Cs2PoAt6 (Fm-3m), (111) slab, 13.8 Å slab by DFT (r2SCAN) → surface energy 0.1 J/m2
Pd8Al2Sb (C2/m), (100) slab, 13.2 Å slab by hybrid DFT (HSE06) → work function 4.5 eV